According to DFT (PBEsol), the tantalum(V) oxide(010) surface (Pmmn) (film 19.5 angstroms in thickness) has a surface energy of 0.77 J/m^2.
At the DFT-LDA level, the (11-20) surface of InBP2 (R3m) (9.1 Å film) (remark: doubtful: it includes the strain energy of another functional's geometry) shows a surface energy of 0.30 J/m^2.
According to DFT (PBE), the AgCuO2(010) surface (C2/m) (film 7.1 angstroms in thickness) has a surface energy of 1.41 J/m^2.
According to DFT-LDA, the zirconium oxide(100) surface (P42/nmc) (film 7.2 angstroms in thickness) (remark: doubtful: it includes the strain energy of another functional's geometry) has a surface energy of 1.34 J/m^2. Experiment gives ZrO2 (tetragonal, P42/nmc) a mean surface energy of 0.9 J/m² (powder, nanostructure, surface enthalpy, nanocrystalline, area from XRD crystallite size, oxide melt solution calorimetry).
According to r2SCAN meta-GGA, the CsCl-type AgY(110) surface (film 7.6 angstroms in thickness) has a surface energy of 1.10 J/m^2.
At the DFT (PBEsol) level, the (111) surface of MoCo3 (Pm-3m) (4.1 Å film) shows a surface energy of 2.75 J/m^2.
According to DFT-LDA, the (010) surface of HfZrIn2 (P21/m) (8.2 Å film) (remark: doubtful: it includes the strain energy of another functional's geometry) has a surface energy of 1.68 J/m^2.
At the MACE-MPA-0 (machine-learned potential) level, the fcc technetium(001) surface (film 7.7 angstroms in thickness) shows a surface energy of 2.58 J/m^2.
At the DFT (PBE) level, the (010) surface of GaAl2Sb3 (Cm) (19.6 Å film) (remark: doubtful: it includes the strain energy of another functional's geometry) shows a surface energy of 0.50 J/m^2.
At the DFT (PBEsol) level, the manganese disulphide(001) surface (Fd-3m) (film 7.0 angstroms in thickness) shows a surface energy of 0.61 J/m^2.
At the PW91 level, the ordered Hf0.5Zr0.5N(010) surface (C2/m) (film 8.1 angstroms in thickness) (remark: doubtful: it includes the strain energy of another functional's geometry) shows a surface energy of 2.82 J/m^2.
According to DFT (PBEsol), the AgCdSb(110) surface (F-43m) (film 6.9 angstroms in thickness) has a surface energy of 0.64 J/m^2.
At the DFT (PBE) level, the HfMoN2(11-20) surface (P-6m2) (film 7.3 angstroms in thickness) (remark: doubtful: it includes the strain energy of another functional's geometry) shows a surface energy of 2.22 J/m^2.
At the revPBE level, the bcc wolfram(311) surface (film 6.7 angstroms in thickness) (remark: doubtful: it includes the strain energy of another functional's geometry) shows a surface energy of 3.93 J/m^2. As measured, W (bcc, Im-3m) has a mean surface energy of 2.8 J/m².
At the DFT (PBE) level, the CdInAlO4(11-20) surface (R3m) (film 6.7 angstroms in thickness) shows a surface energy of 0.74 J/m^2.
At the DFT (PBE) level, the ordered AlP0.5As0.5(100) surface (P-4m2) (film 17.9 angstroms in thickness) shows a surface energy of 0.80 J/m^2.
According to MACE-MPA-0 (machine-learned potential), the (010) surface of Ba2SrSi6 (C2/m) (6.0 Å film) has a surface energy of 0.57 J/m^2.
According to DFT (PBE), the SiWO4(100) surface (Cmmm) (film 12.7 angstroms in thickness) (remark: doubtful: it includes the strain energy of another functional's geometry) has a surface energy of 1.12 J/m^2.
At the MACE-MPA-0 (machine-learned potential) level, the ordered Ga0.8Al0.2P(11-20) surface (R3m) (film 5.7 angstroms in thickness) shows a surface energy of 0.76 J/m^2.
At the DFT-LDA level, the calcium subnitride(10-11) surface (R-3m) (film 9.1 angstroms in thickness) (remark: doubtful: it includes the strain energy of another functional's geometry) shows a surface energy of 0.75 J/m^2.
According to r2SCAN meta-GGA, the In3AlGaN2Sb3(010) surface (Cm) (film 8.0 angstroms in thickness) (remark: doubtful: it includes the strain energy of another functional's geometry) has a surface energy of 0.25 J/m^2.
At the DFT (PBE) level, the (11-20) surface of MgGeN2 (P3m1) (4.9 Å film) shows a surface energy of 1.22 J/m^2.
According to PBE+rVV10L, the PtNiAl2(100) surface (Pmn21) (film 8.3 angstroms in thickness) (remark: doubtful: it includes the strain energy of another functional's geometry) has a surface energy of 1.88 J/m^2.
At the PBE+D2 level, the ordered Cd0.5Zn0.5Te(110) surface (I-42d) (film 8.9 angstroms in thickness) (remark: doubtful: it includes the strain energy of another functional's geometry) shows a surface energy of 0.35 J/m^2.